Calculated properties

Task: estimate the r2SCAN+rVV10 result for orthorhombic Sc3Te4 (space group Pbam).
Answer: average Bader volume of Sc 12.0 Å³ and average Bader volume of Te 40.8 Å³

Q: What does r2SCAN give for tetragonal La2Ni3RuSn4 (space group P-4m2)?
A: The number of electrons in occupied 5d states per La atom is 2.2, the occupied La 5d band center relative to the Fermi level is -2.44 eV, the number of electrons in occupied 4f states per La atom is 0.2, the occupied La 4f band center relative to the Fermi level is -1.61 eV, the number of electrons in occupied 3d states per Ni atom is 8.9 and the occupied Ni 3d band center relative to the Fermi level is -1.83 eV.

Q: What does r2SCAN+rVV10 give for monoclinic C12H17PS3 (space group P21)?
A: The hole eff. mass (b direction) is 9.4 mₑ and the a-axis hole mass mh,a is 20 mₑ.

Task: estimate the r2SCAN+rVV10 result for orthorhombic CsNa2CuCl4 (space group Cmcm).
Answer: atomic volume 25 A^3/atom

Q: What does r2SCAN+rVV10 give for monoclinic Ba5BiI5 (space group C2/m)?
A: The Ba-5d N(EF) per eV per Ba atom is 0.83, the Bi-6s N(EF) per eV per Bi atom is 0.002, the Bi-6p N(EF) per eV per Bi atom is 0.072 and the I-5p N(EF) per eV per I atom is 0.032.

Task: estimate the r2SCAN+rVV10 result for monoclinic Na2AgPaBr8 (space group P2/m).
Answer: average Bader volume of Na 9.9 Å³, average Bader volume of Ag 22.6 Å³, average Bader volume of Pa 19.0 Å³ and average Bader volume of Br 39.7 Å³

Task: estimate the r2SCAN+rVV10 result for tetragonal Sr2AgAu3Bi4 (space group P-4m2).
Answer: DOS(EF) (with SOC) 0.24 per eV per atom

Task: estimate the r2SCAN+rVV10 result for monoclinic AgNb4P2S20 (space group C2/c).
Answer: DOS at EF 0.12 per eV per atom

Task: estimate the r2SCAN result for NaLiSb2S4 (space group C2).
Answer: calculated minimum vertical band gap in the presence of SOC 0.90 eV

Task: estimate the r2SCAN result for orthorhombic Sc2HfRh3 (space group Cmmm).
Answer: mean Bader charge on scandium atoms 1.58 e, mean Bader charge on hafnium atoms 1.64 e and mean Bader charge on rhodium atoms -1.60 e

Q: What does r2SCAN give for Sr2Ca5 (space group C2/c)?
A: The atomic volume is 47 A^3/atom.

Task: estimate the r2SCAN+U result for K2Fe(SO4)2·6H2O (space group P21/c).
Answer: electron DOS mass mde 11 mₑ, effective DOS Nc (T = 300 K) 9.5e+20 cm^-3, energy of the next same-spin conduction band above the lowest conduction band 0.00 eV, spin splitting between the conduction band edges 0.01 eV, hole DOS mass mdh 23 mₑ and effective density of states at the valence band edge at 300 K 2.8e+21 cm^-3

Q: What does r2SCAN give for orthorhombic La6Zn5Sb (space group Cmmm)?
A: The ρλ product along the least favorable axis is 31.2 ×10⁻¹⁶ Ω m².

Task: estimate the r2SCAN shifted to the HSE06 gap result for orthorhombic Ba3PaF10 (space group Cmcm).
Answer: refractive index n (λ → ∞) 1.53, optical dielectric constant 2.36, index of refraction n for 589 nm light 1.54, optical anisotropy Δn in the long-wavelength limit 0.016, Δn at 589 nm 0.017 and Abbe coefficient 90

Q: What does r2SCAN+rVV10 give for tetragonal Cs2RbTaTe4 (space group I-42m)?
A: The electron DOS mass mde is 0.90 mₑ, the effective DOS Nc (T = 300 K) is 2.1e+19 cm^-3, the ΔE to next CB is 0.05 eV, the hole mass is 1.1 mₑ, the hole DOS mass mdh is 1.8 mₑ and the effective density of states at the valence band edge at 300 K is 6.1e+19 cm^-3.

Task: estimate the r2SCAN result for orthorhombic KNa2Pu2O7 (space group Cmcm).
Answer: E_form -2.5 eV atom⁻¹